* rhombohedral ordered Hf0.375Zr0.625N in R-3m, Cl on the N site (next to 3 Hf and 3 Zr), 1/16 substitution: PBEsol density of states within about 0.4 eV of the Fermi level 0.326 states/eV per atom
* orthorhombic Sc3SiSe2 in Immm: r²SCAN density of states within about 0.4 eV of the Fermi level 0.335 states/eV per atom
* La5AuSn2 in Pbam, As substituting for Sn, 1 in 8: r2SCAN+SOC density of states within about 0.4 eV of the Fermi level 0.910 states/eV per atom
* Ta2Se3Te in P-6m2, As substituting for Se (site 3 of 3), 1 in 18: SOGGA density of states within about 0.4 eV of the Fermi level 0.750 states/eV per atom
* V4AlC2P in P-6m2, Si substituting for C, 1 in 8: HSE12s density of states within about 0.4 eV of the Fermi level 0.306 states/eV per atom
* Ni4AgIn in F-43m, Pd substituting for Ag, 1 in 4: HISS (remark: not the ground state; doubtful) density of states within about 0.4 eV of the Fermi level 0.558 states/eV per atom
* FePd3 in I4/mmm: PBEsol density of states within about 0.4 eV of the Fermi level 0.905 states/eV per atom, spin polarisation near the Fermi level -32.11 %, largest spin moment on one atom 3.275 μB [experiment: FePd3 (Cu3Au type, Pm-3m): ordered moment 2.73 μB (for Fe, 300 K, neutron diffraction and magnetization)]
* Sc2Mn2CSi2 in I4/mmm, neutral C-on-Si antisite, 35-atom cell: r2SCAN+rVV10 density of states within about 0.4 eV of the Fermi level 0.620 states/eV per atom, spin polarisation near the Fermi level 3.69 %, net spin moment of the cell 16.49 μB, largest spin moment on one atom 2.572 μB
* monoclinic PdHF6 in C2/m, neutral Pd vacancy, 32-atom supercell: rVV10 density of states within about 0.4 eV of the Fermi level 0.885 states/eV per atom
* SrSc2In3 in P4/mmm: TM density of states within about 0.4 eV of the Fermi level 0.716 states/eV per atom
* orthorhombic Rh11CdTa4 in Amm2, dopants close together: r2SCAN+SOC density of states within about 0.4 eV of the Fermi level 0.531 states/eV per atom
* rhombohedral ZnCu2O4 in R3m, neutral Cu vacancy (6-fold site), 28-atom supercell: LDA density of states within about 0.4 eV of the Fermi level 0.769 states/eV per atom
* tetragonal Zn4Cu3La2Mg in P-4m2, neutral Cu antisite on the Zn site (site 1 of 3), 40-atom supercell: LDA density of states within about 0.4 eV of the Fermi level 0.706 states/eV per atom
* cubic Mn4NbZr in F-43m, Cr on the Nb site, 1/4 substitution: PBEsol density of states within about 0.4 eV of the Fermi level 1.393 states/eV per atom, spin polarisation near the Fermi level 12.18 %, net spin moment of the cell 11.04 μB, largest spin moment on one atom 1.923 μB
* K2ZrTaO6 in Fm-3m, Hf substituting for Zr, 1 in 4: HSE06 density of states within about 0.4 eV of the Fermi level 0.394 states/eV per atom
* Ba4CuPt7 in Cmm2, close pair: r²SCAN density of states within about 0.4 eV of the Fermi level 0.421 states/eV per atom, interaction energy of the pair (negative for attraction) 0.111 eV
* tetragonal ordered Hf1.5Ti0.5IrAl8 in I4mm: PBEsol density of states within about 0.4 eV of the Fermi level 0.400 states/eV per atom, energy of mixing from Hf2IrAl8 and Ti2IrAl8 in the P4/mmm structure 1.980 meV/atom
* tetragonal ordered Mg3In0.5Al0.5 in P4/mmm, Ag on the Mg site (next to 2 Al, 2 In and 8 Mg), 16.7% Ag substitution: r²SCAN density of states within about 0.4 eV of the Fermi level 0.362 states/eV per atom
* orthorhombic CuSrO2 in Cmcm, Rb on the Sr site, 12.5% Rb substitution: r²SCAN density of states within about 0.4 eV of the Fermi level 0.164 states/eV per atom
* tetragonal AuCu2Y3 in P4/mmm: r2SCAN+SOC density of states within about 0.4 eV of the Fermi level 0.610 states/eV per atom
* MnFe3Co3 in Fmm2, Cr substituting for Mn, 25% Cr: r²SCAN (remark: doubtful) density of states within about 0.4 eV of the Fermi level 0.558 states/eV per atom, spin polarisation near the Fermi level -46.73 %, net spin moment of the cell 62.63 μB, largest spin moment on one atom 3.413 μB
* trigonal Cu3Co7 in P3m1, Li on the Cu site (site 1 of 3), 16.7% Li substitution: r²SCAN density of states within about 0.4 eV of the Fermi level 0.678 states/eV per atom, spin polarisation near the Fermi level -60.13 %, net spin moment of the cell 24.28 μB, largest spin moment on one atom 1.874 μB
* monoclinic Ni2PdSe2 in C2/m, neutral Pd vacancy (site 1 of 3), 40-atom supercell: PBEsol density of states within about 0.4 eV of the Fermi level 0.804 states/eV per atom
* Ni3In in P63/mmc: vdW-DF-cx density of states within about 0.4 eV of the Fermi level 1.214 states/eV per atom, spin polarisation near the Fermi level -16.43 %, largest spin moment on one atom 0.149 μB
* hexagonal Al9Pd2Ba in P6/mmm, Pt on the Pd site, 1/4 substitution: BLYP density of states within about 0.4 eV of the Fermi level 0.364 states/eV per atom
* orthorhombic In3Zr5 in Cmmm, Mg on the In site (next to 4 In and 8 Zr), 8.33% Mg substitution: r2SCAN+SOC density of states within about 0.4 eV of the Fermi level 0.877 states/eV per atom
* trigonal SnAuPd2Sb in P3m1, Pb on the Sn site, 1/6 substitution: r2SCAN+rVV10+SOC density of states within about 0.4 eV of the Fermi level 0.378 states/eV per atom
* trigonal VNbC in P3m1: r²SCAN density of states within about 0.4 eV of the Fermi level 0.527 states/eV per atom
* cubic PtMgBa2O6 in Fm-3m, neutral Ba vacancy, 30-atom supercell: HSE06 density of states within about 0.4 eV of the Fermi level 0.551 states/eV per atom
* triclinic Y6SbP2S3 in P-1, Se on the S site (site 2 of 2), 1/9 substitution: r²SCAN density of states within about 0.4 eV of the Fermi level 0.309 states/eV per atom
* L12 MnNi3 in Pm-3m, Zn substituting for Mn, 1 in 8: PBEsol density of states within about 0.4 eV of the Fermi level 1.169 states/eV per atom, spin polarisation near the Fermi level 11.98 %, net spin moment of the cell 33.2 μB, largest spin moment on one atom 3.044 μB
* orthorhombic Rh5La2B4 in Fmmm, Co on the Rh site (site 1 of 3), 1/15 substitution: r²SCAN density of states within about 0.4 eV of the Fermi level 0.342 states/eV per atom